hybrid DFT (HSE06) gives Cs2TaBr2Cl2I2 [Fmmm] (remark: doubtful: a missing or small moment may come from starting with too little spin, or none) a calculated E$_{gap}$ of 0.00 eV. optPBE-vdW gives the (11$\bar{2}$0) facet of BaPtZn [P6$_3$/mmc, hexagonal] (film thickness 8.8 Å) (remark: doubtful: it includes the strain energy of another functional's geometry) a γ$_{surf}$ of 0.74 J m⁻². hybrid DFT (HSE06) gives Mg2CdTe3 [Cc] a formation energy of -0.89 eV atom⁻¹. MACE-MPA-0 (machine-learned potential) predicts that Pb2HfZrO6 [R-3] (remark: doubtful: the cell and its end members may not have kept one structure) has an alloy formation enthalpy from the R$\bar{3}$c parent compounds PbZrO$_3$ and PbHfO$_3$ of 0.493 meV atom⁻¹. DFT-PBEsol predicts that a substitutional Pd impurity at the Zn site (Pd$_{\mathrm{Zn}}$) in O$_4$WZn [P2/c, monoclinic] (1 out of 4) has a total spin moment m$_s$ of the cell of 2 μB and a highest spin magnetic moment among all atomic sites of 1.144 μB. B3PW91 predicts that ordered Cd0.75Zn0.25S0.25Te0.5Se0.25 [No. 6] has a mean atomic volume of 29.7 Å^3/atom. hybrid DFT (HSE06) gives a neutral Sc vacancy in YScCu [I4mm] (27-atom cell, from the pure elements) (remark: doubtful: it includes the strain energy of another functional's geometry) a formation energy E$_f$ of 1.60 eV. DFT (r2SCAN) predicts that a neutral Sb vacancy (9-fold site) in K2NaInSb2 [Cmce] (24-atom cell) has a calculated largest energy gap near the Fermi level of 0.415 eV and a calculated electronic gap between occupied and empty levels of 0.203 eV. hybrid DFT (HSE06) gives Au substituting for Ga in CaZn2GaSi [I-4m2] (1 in 5) a substitution energy of -0.27 eV. HSE12s predicts that FeRh4AuGa2 [P4/mmm] (remark: doubtful: it relaxed to a cell whose proportions differ from the given one's by over 8%) has a density of states within about 0.4 eV of the Fermi energy of 0.272 states/eV per atom, a spin polarisation of the electronic states near the Fermi level of -34.53 % and a highest spin magnetic moment among all atomic sites of 3.847 μB. DFT-PBEsol predicts that a substitutional Sc impurity at the Ta site (Sc$_{\mathrm{Ta}}$) in C15 TaV$_2$ (1 out of 8) has a density of states within about 0.4 eV of the Fermi energy of 1.438 states/eV per atom. r2SCAN+D3(BJ) gives Hf2Sn2S3Se5 [P3m1] a cell parameter a of 3.735 Å and a unit-cell edge length c of 24.47 Å. PBEsol+DMFT predicts that Pd2AuIn [P4/mmm] has a largest lasting magnetic moment of any d shell in the paramagnetic regime of 0.000 μB and a maximum instantaneous local moment of a d shell of 0.667 μB. DFT-PBEsol predicts that the (100) facet of C$_2$NTi$_6$ [P4$_2$/mnm, tetragonal] (film thickness 7.4 Å) has a density of states within about 0.2 eV of the Fermi energy of 0.855 states/eV per atom. MS-PBEl predicts that a substitutional Ca impurity at the Y site (Ca$_{\mathrm{Y}}$) in O$_6$WY$_2$ [P4$_2$/mnm, tetragonal] (1 out of 8) (remark: doubtful: the moment doesn't fit the electron count, so bands are partly filled on this k-mesh) has a total spin moment m$_s$ of the cell of 0.894 μB and a highest spin magnetic moment among all atomic sites of 0.063 μB. rVV10 predicts that a substitutional P impurity at the Se site (P$_{\mathrm{Se}}$) (site 1 of 6) in SSe$_3$TaW [Cm, monoclinic] (1 out of 12) has a substitution energy of 1.27 eV. SOGGA gives the (010) facet of CoNi$_5$Zn$_6$ [Cmmm, orthorhombic] (film thickness 11.6 Å) a vacuum work function of 4.72 eV. BLYP predicts that the (10$\bar{1}$0) facet of Br$_6$CrCs$_2$Li [P$\bar{3}$m1, trigonal] (film thickness 12.9 Å) has a CBM depth below vacuum of 3.22 eV. DFT-PBEsol predicts that InMnScSe$_3$ [Cmcm, orthorhombic] (remark: not the ground state) has a density of states within about 0.4 eV of the Fermi energy of 0.318 states/eV per atom, a spin polarisation of the electronic states near the Fermi level of -31.65 % and a highest spin magnetic moment among all atomic sites of 3.814 μB. MACE-MPA-0 (machine-learned potential) predicts that B$_2$MnO$_6$Ti [R$\bar{3}$, rhombohedral] has an elastic tensor component C$_{44}$ of 48.61 GPa and a Hill-averaged Poisson ratio of 0.291. DFT (r2SCAN) predicts that Al$_4$Ge$_2$La$_2$Ni [I4/mmm, tetragonal] has a density of states within about 0.2 eV of the Fermi energy of 0.506 states/eV per atom. HSEsol predicts that the (110) surface of Mg5AgIn4 [P4/mmm] (9.2 Å film) has a calculated E$_{gap}$ of 0.00 eV. DFT (r2SCAN) gives a neutral W vacancy (V$_{\mathrm{W}}$) in Pt$_6$WZn [P4/mmm, tetragonal] (32-atom host supercell) a density of states within about 0.4 eV of the Fermi energy of 0.564 states/eV per atom. hybrid DFT (HSE06) gives Y substituting for Ta in Ta2GaC MAX phase [P63/mmc] (1 in 16) a substitution energy of 0.47 eV. hybrid DFT (HSE06) predicts that a substitutional Mn impurity at the vanadium site (Mn$_{\mathrm{V}}$) (12-fold site) in LaOSe$_2$V [C2/m, monoclinic] (1 out of 6) has a substitution energy of 1.75 eV. DFT (LDA) gives Bi$_3$S$_2$SbTe$_4$ [Pm, monoclinic] (remark: doubtful: it includes the strain energy of another functional's geometry) a formation energy of -0.23 eV atom⁻¹. DFT (r2SCAN) gives the (001) facet of Co$_8$Ga [I4/mmm, tetragonal] (film thickness 5.2 Å) a vacuum work function of 4.35 eV. DFT (LDA) predicts that a neutral Ca vacancy (V$_{\mathrm{Ca}}$) (site 2 of 2) in Ca$_2$MnSe$_4$Sn [P2/m, monoclinic] (32-atom cell, μ$_i$ = μ$_i$(pure element)) (remark: doubtful: it includes the strain energy of another functional's geometry) has a formation energy E$_f$ of 4.34 eV. When VB2 (P6/mmm) is measured, a = 2.998, c = 3.057 Å (AlB2 type) and the density is 5.1 g/cm³ (AlB2 type, X-ray density). DFT (r2SCAN) gives AlB2-type VB2 [P6/mmm] a cell parameter a of 2.985 Å, a unit-cell edge length c of 3.014 Å, a mass density of 5.180 g cm⁻³, a mean distance to the closest neighbouring atom of 1.912 Å and a minimum nearest-neighbour distance of 1.723 Å. DFT-PBEsol predicts that MgCN2 [Pnma] has a calculated direct band gap of 4.289 eV. hybrid DFT (HSE06) gives a substitutional S impurity at the F site (S$_{\mathrm{F}}$) (site 1 of 2) in F$_6$Rb$_3$Sb [R3, rhombohedral] (1 out of 24) a calculated largest energy gap near the Fermi level of 2.360 eV, a calculated electronic gap between occupied and empty levels of 1.452 eV, a total spin moment m$_s$ of the cell of 1 μB and a highest spin magnetic moment among all atomic sites of 0.320 μB. DFT-PBEsol predicts that AlCuPdZn [F$\bar{4}$3m, cubic] has a density of states within about 0.2 eV of the Fermi energy of 0.276 states/eV per atom, an average v$_F$ of 11.54 10⁵ m/s, a modulus of rigidity (Hill average) of 38.11 GPa, a VRH Young's modulus of 105.5 GPa, an elastic tensor component C$_{11}$ of 164.4 GPa and an elastic tensor component C$_{12}$ of 146.3 GPa.